Relaxed structures from a DFT study of AlMe2(OiPr) adsorbed on chlorinated monoclinic HfO2(-111), with 2.3 terminal Cl and 6.9 bridging Cl per nm²

They can include metastable forms and reference structures, such as a clean host or a free molecule. Learned potentials proposed many of the starting structures, and made any amorphous part.

A slab (AlC5Cl24H13Hf36O61), relaxed in r2SCAN+rVV10 with the first 42 atoms held:
140
Lattice="11.8704 0 0 -4.9449 11.0328 0 0 0 35" pbc="T T F"
Cl 4.511 2.11 5
Cl -1.092 5.788 5.001
Cl 5.171 9.465 5
Cl -0.351 2.509 5.469
Cl 5.913 6.187 5.468
Cl 0.31 9.863 5.469
Cl 7.944 3.608 5.684
Cl 2.34 7.286 5.684
Cl -3.265 10.963 5.684
Cl 7.888 0.628 5.99
Cl 2.283 4.305 5.99
Cl -3.322 7.982 5.99
O 10.39 0.469 7.192
Hf 9.594 2.335 7.177
O 4.785 4.146 7.191
Hf 3.989 6.012 7.177
O -0.821 7.824 7.192
Hf -1.616 9.69 7.177
Hf 3.752 2.41 7.281
Hf -1.853 6.087 7.281
Hf 4.412 9.765 7.281
O 4.139 0.48 7.472
O -1.466 4.158 7.473
O 4.799 7.835 7.473
Hf 6.124 0.074 7.667
Hf 0.519 3.752 7.667
Hf 6.784 7.429 7.666
O 1.78 2.051 7.759
O 8.045 5.729 7.76
O 2.44 9.406 7.759
Hf 0.452 0.42 7.875
Hf 6.717 4.098 7.874
Hf 1.112 7.775 7.874
O 5.896 2.092 8.122
O 0.29 5.77 8.122
O 6.556 9.447 8.122
O -0.585 2.196 8.509
O 5.681 5.873 8.509
O 0.076 9.551 8.509
O 8.383 2.891 8.671
O 2.777 6.569 8.671
O -2.828 10.246 8.671
O 3.763 2.921 9.389
O -1.847 6.602 9.387
O 4.42 10.275 9.384
O 6.624 0.191 9.747
O 1.022 3.867 9.745
O 7.28 7.544 9.747
O 0.229 0.29 9.985
O 6.493 3.967 9.985
O 0.89 7.646 9.987
Hf 5.448 2.026 10.272
Hf -0.17 5.715 10.283
Hf 6.101 9.386 10.28
O 4.195 0.412 10.448
O -1.41 4.088 10.445
O 4.849 7.761 10.45
Hf -0.273 2.313 10.624
Hf 5.99 5.992 10.625
Hf 0.382 9.676 10.638
Hf 8.53 3.484 10.663
Hf 2.921 7.154 10.668
Hf -2.682 10.835 10.671
O 9.674 1.692 10.829
O 4.064 5.362 10.838
O -1.537 9.049 10.832
Hf 8.432 0.061 10.976
Hf 2.811 3.736 10.971
Hf -2.783 7.421 10.979
O 1.758 1.82 11.294
O 8.02 5.503 11.292
O 2.409 9.175 11.299
O 7.242 1.913 11.505
O 1.629 5.583 11.516
O -3.969 9.268 11.503
O 4.497 2.831 11.883
O -1.107 6.526 11.882
O 5.153 10.191 11.876
O -0.112 2.909 12.64
O 6.133 6.574 12.647
O 8.861 3.596 12.74
O 0.517 10.264 12.668
O 3.244 7.247 12.753
O -2.354 10.95 12.755
O 7.981 0.006 13.135
O 2.383 3.673 13.137
O -3.233 7.361 13.141
Hf 1.548 1.667 13.419
Hf 7.821 5.362 13.411
Hf 2.2 9.038 13.411
O 0.196 0.061 13.479
O 6.481 3.748 13.465
O 0.871 7.412 13.511
Hf 7.749 2.028 13.553
Hf 2.126 5.697 13.566
Hf -3.478 9.384 13.567
O 9.729 1.625 13.798
O -1.491 8.983 13.829
Hf 4.52 3.348 13.922
O 4.105 5.279 13.866
Hf -1.101 7.055 13.993
Hf 5.155 10.723 13.983
Hf -1.346 3.449 14.134
O -2.131 5.314 14.112
Hf 4.907 7.118 14.144
O 4.114 8.982 14.107
O 3.456 1.635 14.165
Hf -0.697 10.802 14.212
Cl 6.008 1.504 15.223
Cl 6.623 8.804 15.244
Cl 0.392 5.142 15.267
Cl 0.311 2.169 15.608
Cl 6.583 5.833 15.606
Cl 1.026 9.546 15.604
Cl -2.738 10.587 15.744
Cl 8.597 3.27 15.789
Cl 2.986 6.939 15.824
Cl 3.781 3.676 16.323
Cl -1.798 7.338 16.298
Cl 4.44 11.026 16.278
O 4.283 0.691 17.532
H -0.75 9.687 17.597
H 7.005 2.283 18.064
Al 4.416 2.292 18.248
H 6.425 3.94 18.251
C -0.662 10.523 18.301
H 1.502 10.458 18.388
C 6.253 2.904 18.559
H -2.79 10.612 18.689
H 1.987 2.558 19.079
C 0.648 10.369 19.061
C -1.861 10.447 19.237
C 2.968 2.914 19.407
H 2.927 4.008 19.428
H 6.476 2.863 19.632
H 0.696 9.399 19.561
H -1.91 9.464 19.709
H 5.688 0.112 19.828
H 3.15 0.167 20.025
H 3.093 2.588 20.445

A slab (AlC5Cl24H13Hf36O61), relaxed in r2SCAN+rVV10 with the first 42 atoms held:
140
Lattice="11.8704 0 0 -4.9449 11.0328 0 0 0 35" pbc="T T F"
Cl 4.511 2.11 5
Cl -1.092 5.788 5.001
Cl 5.171 9.465 5
Cl -0.351 2.509 5.469
Cl 5.913 6.187 5.468
Cl 0.31 9.863 5.469
Cl 7.944 3.608 5.684
Cl 2.34 7.286 5.684
Cl -3.265 10.963 5.684
Cl 7.888 0.628 5.99
Cl 2.283 4.305 5.99
Cl -3.322 7.982 5.99
O 10.39 0.469 7.192
Hf 9.594 2.335 7.177
O 4.785 4.146 7.191
Hf 3.989 6.012 7.177
O -0.821 7.824 7.192
Hf -1.616 9.69 7.177
Hf 3.752 2.41 7.281
Hf -1.853 6.087 7.281
Hf 4.412 9.765 7.281
O 4.139 0.48 7.472
O -1.466 4.158 7.473
O 4.799 7.835 7.473
Hf 6.124 0.074 7.667
Hf 0.519 3.752 7.667
Hf 6.784 7.429 7.666
O 1.78 2.051 7.759
O 8.045 5.729 7.76
O 2.44 9.406 7.759
Hf 0.452 0.42 7.875
Hf 6.717 4.098 7.874
Hf 1.112 7.775 7.874
O 5.896 2.092 8.122
O 0.29 5.77 8.122
O 6.556 9.447 8.122
O -0.585 2.196 8.509
O 5.681 5.873 8.509
O 0.076 9.551 8.509
O 8.383 2.891 8.671
O 2.777 6.569 8.671
O -2.828 10.246 8.671
O 3.759 2.924 9.385
O -1.846 6.599 9.39
O 4.422 10.275 9.388
O 6.623 0.19 9.746
O 1.018 3.869 9.747
O 7.286 7.545 9.747
O 0.228 0.286 9.987
O 6.496 3.969 9.985
O 0.889 7.644 9.985
Hf 5.436 2.034 10.283
Hf -0.167 5.71 10.284
Hf 6.105 9.384 10.278
O 4.191 0.408 10.449
O -1.414 4.086 10.448
O 4.854 7.766 10.451
Hf -0.274 2.316 10.624
Hf 5.994 5.993 10.627
Hf 0.385 9.669 10.623
Hf 8.527 3.479 10.669
Hf 2.924 7.157 10.665
Hf -2.683 10.831 10.669
O 9.671 1.688 10.832
O 4.069 5.371 10.83
O -1.539 9.045 10.829
Hf 8.42 0.065 10.971
Hf 2.824 3.741 10.978
Hf -2.78 7.414 10.986
O 1.753 1.821 11.291
O 8.021 5.497 11.302
O 2.415 9.177 11.292
O 7.236 1.911 11.51
O 1.636 5.59 11.513
O -3.972 9.258 11.52
O 4.495 2.842 11.88
O -1.109 6.517 11.887
O 5.158 10.197 11.883
O -0.132 2.907 12.643
O 6.145 6.587 12.645
O 0.539 10.26 12.641
O 3.246 7.272 12.749
O 8.85 3.58 12.752
O -2.364 10.937 12.751
O 7.981 0.004 13.131
O 2.373 3.682 13.139
O -3.233 7.352 13.156
Hf 1.548 1.682 13.409
Hf 7.817 5.35 13.42
Hf 2.206 9.035 13.411
O 0.21 0.054 13.488
O 6.468 3.739 13.498
O 0.872 7.417 13.501
Hf 7.73 2.025 13.569
Hf 2.133 5.704 13.565
Hf -3.473 9.373 13.579
O 9.718 1.616 13.833
O 4.116 5.305 13.808
O -1.489 8.973 13.807
Hf 5.169 10.72 13.942
Hf 4.498 3.371 13.99
Hf -1.099 7.041 13.998
O 3.461 1.63 14.111
O -2.135 5.299 14.126
Hf 4.914 7.126 14.141
O 4.121 8.992 14.124
Hf -0.695 10.799 14.136
Hf -1.345 3.437 14.158
Cl 5.977 1.459 15.255
Cl 0.401 5.144 15.252
Cl 6.63 8.86 15.278
Cl 0.33 2.157 15.59
Cl 6.587 5.869 15.608
Cl 0.973 9.519 15.604
Cl 8.528 3.255 15.776
Cl 2.99 6.938 15.812
Cl -2.616 10.607 15.809
Cl 3.793 3.667 16.285
Cl -1.804 7.333 16.296
Cl 4.324 11.014 16.276
H -1.25 4.135 17.22
H 1.078 3.975 18.088
H 7.132 10.494 18.173
O -0.99 2.397 18.26
C -1.068 3.792 18.259
Al 10.044 0.948 18.614
H 7.56 1.625 18.608
H 0.263 5.463 18.619
C 0.266 4.373 18.7
H 8.697 3.905 18.757
H 5.814 9.512 18.821
C 6.315 10.481 18.901
C 9.648 4.312 19.102
H -2.274 5.401 19.055
H 7.753 0.02 19.307
C 8.198 1.018 19.258
H 0.465 4.102 19.739
H 6.782 10.52 19.89
H 9.788 4.014 20.145
H 8.126 1.451 20.26

A slab (AlC5Cl24H13Hf36O61), relaxed in r2SCAN+rVV10 with the first 42 atoms held:
140
Lattice="11.8704 0 0 -4.9449 11.0328 0 0 0 35" pbc="T T F"
Cl 4.511 2.11 5
Cl -1.092 5.788 5.001
Cl 5.171 9.465 5
Cl -0.351 2.509 5.469
Cl 5.913 6.187 5.468
Cl 0.31 9.863 5.469
Cl 7.944 3.608 5.684
Cl 2.34 7.286 5.684
Cl -3.265 10.963 5.684
Cl 7.888 0.628 5.99
Cl 2.283 4.305 5.99
Cl -3.322 7.982 5.99
O 10.39 0.469 7.192
Hf 9.594 2.335 7.177
O 4.785 4.146 7.191
Hf 3.989 6.012 7.177
O -0.821 7.824 7.192
Hf -1.616 9.69 7.177
Hf 3.752 2.41 7.281
Hf -1.853 6.087 7.281
Hf 4.412 9.765 7.281
O 4.139 0.48 7.472
O -1.466 4.158 7.473
O 4.799 7.835 7.473
Hf 6.124 0.074 7.667
Hf 0.519 3.752 7.667
Hf 6.784 7.429 7.666
O 1.78 2.051 7.759
O 8.045 5.729 7.76
O 2.44 9.406 7.759
Hf 0.452 0.42 7.875
Hf 6.717 4.098 7.874
Hf 1.112 7.775 7.874
O 5.896 2.092 8.122
O 0.29 5.77 8.122
O 6.556 9.447 8.122
O -0.585 2.196 8.509
O 5.681 5.873 8.509
O 0.076 9.551 8.509
O 8.383 2.891 8.671
O 2.777 6.569 8.671
O -2.828 10.246 8.671
O 3.762 2.921 9.388
O -1.847 6.602 9.388
O 4.42 10.275 9.387
O 6.624 0.19 9.746
O 1.02 3.868 9.745
O 7.283 7.545 9.748
O 0.229 0.289 9.985
O 6.494 3.966 9.986
O 0.89 7.645 9.986
Hf 5.445 2.027 10.275
Hf -0.17 5.714 10.284
Hf 6.1 9.387 10.284
O 4.193 0.411 10.449
O -1.413 4.087 10.447
O 4.851 7.762 10.452
Hf -0.275 2.314 10.622
Hf 5.992 5.992 10.625
Hf 0.386 9.671 10.628
Hf 8.528 3.481 10.667
Hf 2.922 7.154 10.668
Hf -2.683 10.833 10.669
O 9.672 1.692 10.828
O 4.067 5.363 10.835
O -1.538 9.048 10.828
Hf 8.432 0.06 10.981
Hf 2.813 3.739 10.972
Hf -2.782 7.42 10.983
O 1.754 1.821 11.292
O 8.02 5.501 11.295
O 2.415 9.173 11.297
O 7.239 1.909 11.511
O 1.631 5.585 11.514
O -3.969 9.265 11.516
O 4.496 2.834 11.884
O -1.111 6.521 11.883
O 5.158 10.199 11.88
O -0.12 2.909 12.64
O 6.136 6.578 12.646
O 0.533 10.263 12.646
O 8.852 3.591 12.747
O 3.244 7.252 12.752
O -2.361 10.949 12.753
O 7.978 0.002 13.142
O 2.377 3.678 13.133
O -3.236 7.358 13.148
Hf 1.542 1.676 13.413
Hf 7.818 5.359 13.414
Hf 2.205 9.033 13.412
O 0.207 0.057 13.502
O 6.476 3.746 13.479
O 0.87 7.41 13.504
Hf 7.738 2.023 13.563
Hf 2.127 5.699 13.569
Hf -3.474 9.381 13.577
O 9.721 1.623 13.804
O 4.109 5.288 13.85
O -1.489 8.979 13.801
Hf 4.51 3.353 13.937
Hf -1.102 7.05 13.996
Hf 5.16 10.724 13.992
O 3.447 1.636 14.147
Hf -1.351 3.444 14.138
O -2.137 5.309 14.12
Hf 4.912 7.119 14.144
O 4.126 8.982 14.104
Hf -0.695 10.804 14.157
Cl 5.976 1.502 15.229
Cl 0.389 5.14 15.267
Cl 6.64 8.817 15.265
Cl 0.311 2.164 15.601
Cl 6.58 5.837 15.611
Cl 0.982 9.534 15.591
Cl 8.585 3.256 15.805
Cl 2.978 6.956 15.814
Cl -2.637 10.591 15.799
Cl 3.741 3.707 16.297
Cl -1.796 7.348 16.292
Cl 4.438 11.02 16.283
H 6.672 0.194 17.532
O 4.899 1.108 17.949
H 1.661 1.199 18.126
C 6.067 0.459 18.411
Al 3.921 2.425 18.488
H 0.096 9.591 18.486
H 1.388 2.882 18.587
C 2.03 2.011 18.755
H 7.202 2.269 18.76
H 5.664 4.268 19.017
C 0.737 10.204 19.123
C 6.932 1.351 19.287
C 4.712 3.941 19.445
H 4.033 4.799 19.419
H 1.622 9.623 19.391
H 7.854 0.832 19.559
H 1.866 1.703 19.794
H 0.183 10.432 20.038
H 6.409 1.626 20.206
H 4.898 3.719 20.5

A slab (AlC5Cl24H13Hf36O61), relaxed in r2SCAN+rVV10 with the first 42 atoms held:
140
Lattice="11.8704 0 0 -4.9449 11.0328 0 0 0 35" pbc="T T F"
Cl 4.511 2.11 5
Cl -1.092 5.788 5.001
Cl 5.171 9.465 5
Cl -0.351 2.509 5.469
Cl 5.913 6.187 5.468
Cl 0.31 9.863 5.469
Cl 7.944 3.608 5.684
Cl 2.34 7.286 5.684
Cl -3.265 10.963 5.684
Cl 7.888 0.628 5.99
Cl 2.283 4.305 5.99
Cl -3.322 7.982 5.99
O 10.39 0.469 7.192
Hf 9.594 2.335 7.177
O 4.785 4.146 7.191
Hf 3.989 6.012 7.177
O -0.821 7.824 7.192
Hf -1.616 9.69 7.177
Hf 3.752 2.41 7.281
Hf -1.853 6.087 7.281
Hf 4.412 9.765 7.281
O 4.139 0.48 7.472
O -1.466 4.158 7.473
O 4.799 7.835 7.473
Hf 6.124 0.074 7.667
Hf 0.519 3.752 7.667
Hf 6.784 7.429 7.666
O 1.78 2.051 7.759
O 8.045 5.729 7.76
O 2.44 9.406 7.759
Hf 0.452 0.42 7.875
Hf 6.717 4.098 7.874
Hf 1.112 7.775 7.874
O 5.896 2.092 8.122
O 0.29 5.77 8.122
O 6.556 9.447 8.122
O -0.585 2.196 8.509
O 5.681 5.873 8.509
O 0.076 9.551 8.509
O 8.383 2.891 8.671
O 2.777 6.569 8.671
O -2.828 10.246 8.671
O 3.763 2.92 9.387
O -1.848 6.602 9.387
O 4.42 10.275 9.386
O 6.624 0.191 9.746
O 1.02 3.868 9.745
O 7.282 7.545 9.748
O 0.229 0.289 9.985
O 6.493 3.966 9.985
O 0.89 7.646 9.986
Hf 5.447 2.026 10.272
Hf -0.171 5.715 10.283
Hf 6.1 9.387 10.283
O 4.194 0.412 10.45
O -1.412 4.087 10.448
O 4.85 7.762 10.452
Hf -0.275 2.313 10.623
Hf 5.991 5.992 10.625
Hf 0.384 9.674 10.633
Hf 8.528 3.481 10.667
Hf 2.921 7.155 10.668
Hf -2.683 10.833 10.671
O 9.672 1.692 10.828
O 4.065 5.362 10.835
O -1.537 9.049 10.83
Hf 8.432 0.061 10.98
Hf 2.809 3.739 10.968
Hf -2.784 7.422 10.981
O 1.756 1.819 11.293
O 8.02 5.501 11.294
O 2.413 9.174 11.297
O 7.239 1.909 11.51
O 1.629 5.585 11.514
O -3.969 9.267 11.513
O 4.496 2.835 11.881
O -1.109 6.526 11.881
O 5.157 10.198 11.879
O -0.117 2.906 12.64
O 6.136 6.576 12.646
O 8.852 3.589 12.745
O 0.526 10.264 12.655
O 3.244 7.249 12.752
O -2.357 10.948 12.755
O 7.978 0.003 13.141
O 2.379 3.676 13.129
O -3.234 7.36 13.144
Hf 1.545 1.672 13.415
Hf 7.82 5.36 13.412
Hf 2.205 9.034 13.412
O 0.204 0.058 13.497
O 6.478 3.747 13.468
O 0.871 7.412 13.506
Hf 7.739 2.023 13.564
Hf 2.126 5.698 13.567
Hf -3.473 9.383 13.579
O 9.723 1.623 13.803
O -1.487 8.982 13.817
Hf 4.515 3.35 13.916
O 4.107 5.283 13.856
Hf -1.102 7.051 13.99
Hf 5.16 10.723 13.991
O 3.455 1.636 14.148
Hf -1.349 3.443 14.135
O -2.133 5.307 14.106
Hf 4.911 7.118 14.144
O 4.125 8.981 14.101
Hf -0.693 10.804 14.183
Cl 5.984 1.516 15.242
Cl 0.387 5.145 15.267
Cl 6.636 8.808 15.259
Cl 0.313 2.169 15.604
Cl 6.574 5.828 15.609
Cl 1.009 9.549 15.594
Cl 8.591 3.264 15.801
Cl 2.979 6.957 15.814
Cl -2.671 10.596 15.786
Cl 3.685 3.708 16.28
Cl -1.831 7.331 16.279
Cl 4.443 11.021 16.281
O 4.556 0.897 17.738
H -0.468 9.24 17.967
H 1.858 10.434 18.066
Al 3.973 2.442 18.341
H 1.486 1.761 18.423
H 6.234 3.66 18.472
H -1.826 9.972 18.825
C 4.93 0.11 18.873
H 6.926 0.929 18.944
H 1.667 3.439 18.934
C -0.747 9.814 18.852
C 1.496 10.985 18.935
C 2.125 2.447 18.987
C 5.354 3.591 19.122
H 4.995 4.612 19.287
H -0.504 9.218 19.735
H 4.622 0.631 19.806
H 1.796 10.441 19.834
H 2.069 2.137 20.036
H 5.707 3.222 20.091

A slab (AlC5Cl24H13Hf36O61), relaxed in r2SCAN+rVV10 with the first 42 atoms held:
140
Lattice="11.8704 0 0 -4.9449 11.0328 0 0 0 35" pbc="T T F"
Cl 4.511 2.11 5
Cl -1.092 5.788 5.001
Cl 5.171 9.465 5
Cl -0.351 2.509 5.469
Cl 5.913 6.187 5.468
Cl 0.31 9.863 5.469
Cl 7.944 3.608 5.684
Cl 2.34 7.286 5.684
Cl -3.265 10.963 5.684
Cl 7.888 0.628 5.99
Cl 2.283 4.305 5.99
Cl -3.322 7.982 5.99
O 10.39 0.469 7.192
Hf 9.594 2.335 7.177
O 4.785 4.146 7.191
Hf 3.989 6.012 7.177
O -0.821 7.824 7.192
Hf -1.616 9.69 7.177
Hf 3.752 2.41 7.281
Hf -1.853 6.087 7.281
Hf 4.412 9.765 7.281
O 4.139 0.48 7.472
O -1.466 4.158 7.473
O 4.799 7.835 7.473
Hf 6.124 0.074 7.667
Hf 0.519 3.752 7.667
Hf 6.784 7.429 7.666
O 1.78 2.051 7.759
O 8.045 5.729 7.76
O 2.44 9.406 7.759
Hf 0.452 0.42 7.875
Hf 6.717 4.098 7.874
Hf 1.112 7.775 7.874
O 5.896 2.092 8.122
O 0.29 5.77 8.122
O 6.556 9.447 8.122
O -0.585 2.196 8.509
O 5.681 5.873 8.509
O 0.076 9.551 8.509
O 8.383 2.891 8.671
O 2.777 6.569 8.671
O -2.828 10.246 8.671
O 3.763 2.917 9.366
O -1.844 6.593 9.382
O 4.415 10.278 9.399
O 0.999 3.878 9.735
O 7.281 7.547 9.748
O 6.633 0.172 9.76
O 0.228 0.295 9.976
O 6.495 3.972 9.989
O 0.893 7.64 9.985
Hf 5.467 2.008 10.288
Hf -0.171 5.719 10.294
Hf 6.081 9.403 10.274
O 4.218 0.405 10.459
O -1.413 4.092 10.506
O 4.859 7.762 10.471
Hf -0.29 2.314 10.618
Hf 5.999 5.998 10.622
Hf 0.406 9.647 10.649
Hf -2.657 10.854 10.636
Hf 8.514 3.463 10.683
Hf 2.928 7.148 10.672
O 9.675 1.689 10.823
O 4.073 5.37 10.827
O -1.546 9.057 10.835
Hf 2.799 3.769 10.913
Hf 8.423 0.071 11.02
Hf -2.769 7.423 10.958
O 1.753 1.834 11.241
O 8.021 5.511 11.303
O 2.463 9.137 11.291
O 7.256 1.92 11.485
O 1.625 5.586 11.521
O -3.958 9.3 11.47
O 4.449 2.89 11.817
O -1.086 6.572 11.882
O 5.186 10.222 11.895
O -0.153 2.819 12.688
O 6.126 6.56 12.677
O 0.5 10.007 12.663
O -2.304 11.008 12.741
O 8.782 3.574 12.786
O 3.248 7.183 12.784
O 2.382 3.645 13.079
O -3.197 7.418 13.114
O 3 10.977 13.148
Hf 1.55 1.688 13.33
Hf 7.806 5.378 13.406
Hf 2.228 8.979 13.413
O 0.232 0.088 13.541
O 6.462 3.792 13.535
Hf -3.46 9.432 13.459
Hf 2.132 5.643 13.596
O 0.856 7.352 13.632
Hf 7.495 1.991 13.657
Hf 4.513 3.175 13.814
O 9.626 1.592 13.876
O 4.103 5.19 14.002
Hf -1.135 7.162 14.023
Hf 5.137 10.719 14.002
Hf -1.494 3.442 14.087
O -2.148 5.374 14.102
O 4.186 8.924 14.128
Hf 4.907 7.041 14.198
O -1.596 9.138 14.15
Hf -0.478 10.988 14.204
O 3.303 1.635 14.379
Cl 0.402 4.861 15.218
Cl 6.829 8.884 15.282
Cl 1.196 9.692 15.598
Cl 5.965 1.746 15.682
Cl 6.636 5.869 15.66
Cl 0.499 1.851 15.779
Cl 2.933 6.912 15.856
Cl 8.748 3.298 15.951
Cl 4.513 10.949 16.338
Cl -1.449 7.233 16.407
Cl 3.445 3.604 16.642
Cl -1.741 10.936 16.725
Al 2.325 1.848 17.198
H 6.281 3.584 18.141
H 0.168 3.991 18.097
H 10.86 1.758 18.426
H 5.188 1.327 18.573
O 1.692 1.805 18.735
H 7.444 2.417 18.757
C 6.537 2.971 19.008
C 0.565 3.92 19.115
H 1.525 4.438 19.151
C -0.603 1.711 19.44
C 5.399 2.032 19.381
C 0.712 2.465 19.527
H 4.479 2.578 19.599
H 11.409 0.663 19.702
H 6.777 3.649 19.829
H -0.132 4.441 19.774
H 10.532 2.144 20.12
H 5.643 1.438 20.263
H 1.08 2.424 20.56

The free adsorbate (AlC5H13O), relaxed in r2SCAN+rVV10:
20
AlC5H13O
Al 0.31 1.315 -0.261
C 1.65 2.554 -0.925
H 2.446 2.051 -1.475
H 2.112 3.116 -0.108
H 1.206 3.302 -1.589
C -1.232 1.885 0.789
H -1.275 2.971 0.9
H -1.214 1.457 1.796
H -2.175 1.562 0.34
C -1.419 -1.577 -0.073
C 0.05 -1.603 -0.463
C 0.892 -2.336 0.569
O 0.57 -0.308 -0.653
H -1.817 -2.591 0.003
H -2.007 -1.035 -0.816
H -1.55 -1.086 0.895
H 0.144 -2.13 -1.423
H 1.942 -2.329 0.275
H 0.802 -1.846 1.542
H 0.566 -3.373 0.676
